DFT results

1. YSc4CuS8 [R3m], neutral Sc vacancy (4-fold site), 28-atom cell, from the pure elements: GGA-PBEsol energy of formation 6.8 eV
2. Pt5AuZn2 [Pbam], neutral Zn-on-Pt antisite (site 3 of 3), 32-atom cell, from the pure elements: r²SCAN energy of formation -0.8 eV
3. PdRh<sub>2</sub>S<sub>4</sub> [I4<sub>1</sub>/amd], neutral S<sub>Rh</sub>, 28-atom cell, from the pure elements: GGA-PBEsol energy of formation 1.8 eV
4. ScIrNiIn [F-43m], neutral Ni<sub>Sc</sub>, 32-atom cell, from the pure elements: GGA-PBEsol energy of formation 2.2 eV